Rh(CH2CHCH2)(CO)2 + AlCl3 → RhCl(CO)2 + Al(CH2CHCH2)Cl2 TS (ligand exchange, gas phase), singlet path, step 1 of 2
functional: ωB97X-D3(BJ)
modulus of the imaginary frequency ω‡: 107 cm^-1
sum of Hirshfeld charges on the atoms of the first reactant: 0.32 e

first-order saddle point on the gas-phase potential energy surface for C6H5NH2 + SiCl(OSiH3)3 → HCl + Si(OSiH3)3(NHC6H5), singlet path, step 2 of 2; second reactant: a molecular model of a chloride; surface modeled: silica
functional: ωB97X-D3(BJ)
modulus of the imaginary frequency ω‡: 503 cm^-1
sum of Hirshfeld charges on the atoms of the first reactant: 0.23 e

the transition state of the gas-phase reaction SiCl(CH3)3 + Si(OH)2(OSiH3)2 → Si(CH3)3(OSi(OH)(OSiH3)2) + HCl, singlet path; second reactant: a molecular model of a geminal silanol; surface modeled: silica
functional: ωB97X-D3(BJ)
modulus of the imaginary frequency ω‡: 166 cm^-1
sum of Hirshfeld charges on the atoms of the first reactant: -0.13 e

transition state of the gas-phase silylation Mo((CH3)3CN)2(N(CH3)2)2 + Si2H6 → Mo((CH3)3CN)2(N(CH3)2)(SiH3) + SiH3N(CH3)2, singlet path
functional: ωB97X-D3(BJ)
modulus of the imaginary frequency ω‡: 122 cm^-1
Mo···Si separation in the additional bonding contact between the reactants: 2.94 angstrom
Mayer bond order of the additional Mo–Si bond between the two reactants: 0.26
sum of Hirshfeld charges on the atoms of the first reactant: 0.23 e